DFT results

| Formula | System | Functional | Remark | r_min at 1000 eV [Å] | r_min at 3000 eV [Å] |
|---|---|---|---|---|---|
| neutral B atom interacting with a neutral Sc atom in vacuum | lowest electronic state found, head-on collision, by centre-of-mass energy | scalar-relativistic Hartree-Fock | not checked against measurements | 0.3051 | 0.1795 |